Calculated properties

When Sc12In3Sn (space group P4/mmm) is calculated with DFT (LDA) (remark: doubtful: the average over energy may be far from the value at the Fermi level itself, and can even change the other way), the density of states within about 0.4 eV of the Fermi energy is 1.504 states/eV per atom. Measurements on V3Pt (Pm-3n) find a = 4.814 Å (A15). When A15 V3Pt (space group Pm-3n) is calculated with DFT-PBEsol, the lattice constant a is 4.764 angstrom, the density is 10.68 g/cm3, the ⟨dNN⟩ is 2.453 angstrom and the mean interatomic distance between vanadium and its 14 nearest neighbouring atoms is 2.769 angstrom. We ran DFT-r2SCAN on a neutral vacancy on the lanthanum sublattice (V_La) in LaPSe (space group No. 62) (supercell of 24 atoms) and found that its average outward displacement of the defect's nearest neighbors is -0.012 angstrom and its maximum change in position of a host atom is 0.617 angstrom. We ran vdW-DF2 on a neutral vacancy on the tellurium sublattice (V_Te) in a sheet of Mo2Se3Te (36-atom supercell, elemental reference states) (remark: doubtful: it includes the strain energy of another functional's geometry) and found that its formation energy is 0.35 eV. When Zn substituting for Ni in Pt5NiP (space group P4/mmm) (1 in 4) is calculated with DFT (LDA) (remark: doubtful: it includes the strain energy of another functional's geometry), the ΔE_sub is -1.40 eV. We ran DFT-r2SCAN on In4Al4P6SbAs (space group No. 8) and found that its mean interatomic distance between antimony and its 4 nearest neighbouring atoms is 2.673 angstrom and its mean interatomic distance between arsenic and its 4 nearest neighbouring atoms is 2.543 angstrom. We ran DFT (LDA) on the (10-10) surface of LaCu3Ge2 (space group P63/mmc) (7.1 Å film) and found that its calculated E_gap is 0.00 eV. When KLi2LuSb2 (space group No. 12) is calculated with DFT-HSE06, the calculated E_gap is 1.07 eV. We ran DFT-HSE06 on a neutral Cu vacancy (site 3 of 3) in Rh3Cu5 (space group R-3m) (32-atom cell, Rh-rich) (remark: doubtful: it includes the strain energy of another functional's geometry) and found that its formation energy is 1.36 eV. We ran SCAN+rVV10 on a neutral ruthenium-on-iron antisite (Ru_Fe) in Mg2RuFeO6 (space group No. 146) (supercell of 40 atoms) and found that its highest spin magnetic moment among all atomic sites is 4.114 μ_B. When the (100) V8Mo4Cr surface (space group No. 12) (t_film = 8.5 Å) is calculated with WC, the density of states within about 0.2 eV of the Fermi energy is 1.061 states/eV per atom. When HgMg2SeSTe (space group No. 8) is calculated with B3PW91, the calculated E_gap is 1.39 eV. When GaAlSeS (space group No. 156) is calculated with DFT (LDA), the calculated E_gap is 1.40 eV. We ran DFT-r2SCAN on a (100)-oriented film of palladium(IV) fluoride (about 12 Å thick, with chlorine in place of the outermost fluorine) and found that its E_vac − E_CBM is 8.19 eV. When TiNb2Sn (space group No. 216) is calculated with DFT-PBEsol, the minimum optical phonon frequency ω_min at the Γ point (imaginary modes negative) is 156.5 cm^-1. We ran DFT (LDA) on Ru2CoNi3Al6 (space group No. 156) and found that its density of states within about 0.4 eV of the Fermi energy is 0.509 states/eV per atom. When In8N4P2SbAs (space group No. 8) is calculated with PET-OMAD-S (machine-learned potential), the ΔHf is 0.13 eV per atom. We ran DFT-r2SCAN on K3TaNb2O9 (space group Pm) and found that its lattice constant a is 4.028 angstrom, its b lattice parameter is 3.976 angstrom and its lattice constant c is 12.09 angstrom. When a cadmium substitutional on aluminum (Cd_Al) (3-fold site) in Hf2Al2Si2C5 (space group No. 160) (site fraction 1/8) is calculated with PET-OMat-S (machine-learned potential), the ΔE_sub is 4.19 eV. When a bismuth substitutional on sulfur (Bi_S) (site 2 of 3) in NaScP2S6 (space group No. 43) (site fraction 1/24) is calculated with r2SCAN+D3(BJ), the calculated energy gap between occupied and unoccupied states is 0.685 eV. We ran DFT-PBEsol on a neutral tungsten-on-ruthenium antisite (W_Ru) (site 1 of 4) in Ta2WRu9 (space group No. 123) (48-atom supercell, elemental reference states) and found that its formation energy is 0.67 eV. When a neutral vacancy on the oxygen sublattice (V_O) (next to 2 Ca and 2 Sn) in calcium metastannate (space group No. 14) (40-atom supercell, elemental reference states) is calculated with DFT-r2SCAN (remark: doubtful: it includes the strain energy of another functional's geometry), the formation energy is 4.68 eV. We ran DFT-HSE06 on Ga substituting for In in BaCu2In (space group R-3m) (1 in 8) and found that its ΔE_sub is -0.05 eV. When the (100) Ir3Ni surface (space group No. 139) (t_film = 5.6 Å) is calculated with DFT-HSE06 (remark: doubtful: it includes the strain energy of another functional's geometry), the surface energy γ is 3.06 J m-2.